{"formula": "germanium-I", "case": "(Si(Ge) + Ga(Ge)) complex, at the measured lattice, charge -1, atom: Ge with 1 Ga at 2.43 Å and 3 Ge at 2.44 to 2.45 Å, 2.4 Å from the defect", "xc": "r2SCAN meta-GGA", "net Bader charge on Ge in the ground state [e]": -0.09, "Ge Bader charge variation ΔQ with respect to the perfect lattice [e]": -0.09}